CsK2AsO4 (space group I-42m), +0.5% uniaxial strain parallel to [110] by DFT (r2SCAN) => theoretical minimum direct band gap 4.215 eV
MgPd4O8 (space group R-3m), shear strain of +3.6% between the [11-20] and [1-100] directions by hybrid DFT (HSE06) (remark: doubtful) => theoretical minimum direct band gap 1.361 eV
LuAgO2 (space group P6_3/mmc) by DFT (r2SCAN) => theoretical minimum direct band gap 2.738 eV
C2H5N7O4 (space group P21/c) by r²SCAN+D3(BJ) => theoretical minimum direct band gap 2.499 eV
Pb4HgSe5 (space group R-3m) by rSCAN => theoretical minimum direct band gap 0.684 eV
Sn2WMoS8 (space group P3m1), -0.5% uniaxial strain along [1-100] by HSE06+D3(BJ) => theoretical minimum direct band gap 1.238 eV
BaZnBiH (space group P3m1), at the lattice parameters of SrZnBiH by hybrid DFT (HSE06) => theoretical minimum direct band gap 1.494 eV
SiSSe (space group P21/c) by LC-ωPBE => theoretical minimum direct band gap 8.943 eV, median optical transition energy E_med 13.02 eV